Cu6SnWSe4S4 (Imm2), +2.4% biaxial strain in the (010) plane by DD-RSH-CAM -> theoretical minimum direct band gap 1.760 eV
BaInSnH (#156) by PBEsol+SOC (remark: doubtful: the gap is so narrow that the bands may be crossed or inverted) -> theoretical minimum direct band gap 0.065 eV
RbAlGeBr₆ (#149) by MS0 -> theoretical minimum direct band gap 3.834 eV
Ca3ZnO4 (Pm) by HSE06 -> theoretical minimum direct band gap 3.694 eV